Relaxed structures from a DFT study of a free-standing (001) film of 6 cation layers cut from polar orthorhombic (Pca21) ZrO2; polar axis c, with 1 NH3 taken up on each face per 27 Å² cell, faces named by its polarization as cut

They can include metastable forms, forms that only their symmetry keeps from distorting, and reference structures, such as a clean host or a free molecule. Many lattices were held, and may come from another functional. Learned potentials proposed many of the starting structures, and made any amorphous part.

A film (6 H, 2 N, 24 O and 12 Zr atoms), relaxed in r2SCAN+rVV10:
44
Lattice="5.0622 0 0 0 5.2732 0 0 0 31.5" pbc="T T F"
H 4.962 4.714 7.009
H 1.015 3.613 7.443
N 0.288 4.22 7.806
H 3.509 0.315 8.191
O 4.737 1.543 8.308
O 2.828 4.89 8.347
Zr 3.952 3.13 9.186
Zr 1.095 0.481 9.311
O 2.159 2.293 9.68
O 4.954 4.413 10.462
O 4.989 1.742 10.931
O 2.345 4.786 10.919
Zr 1.356 3.156 11.669
Zr 3.913 0.272 12.046
O 2.654 1.877 12.539
O 5.036 3.97 13.033
O 2.518 4.331 13.433
O 4.874 1.196 13.712
Zr 3.565 2.745 14.332
Zr 1.02 5.104 14.691
O 2.325 1.38 15.256
O 5.008 3.562 15.652
O 2.484 3.839 16.002
O 0.027 0.826 16.373
Zr 1.428 2.262 16.993
Zr 3.92 4.718 17.303
O 2.321 0.642 17.948
O 0.134 3.347 18.262
O 2.67 3.338 18.585
O 4.783 0.579 19.066
Zr 1.404 4.733 19.609
Zr 3.934 2.237 19.912
O 2.284 1.089 20.609
O 0.075 3.645 20.843
O 2.574 3.661 21.127
O 4.753 1.26 21.827
Zr 1.418 2.304 22.293
Zr 3.676 4.861 22.404
O 2.286 0.729 23.24
N 0.266 3.978 23.543
O 2.813 3.267 23.653
H 1.038 4.645 23.664
H 3.349 2.56 24.019
H 0.044 3.682 24.491
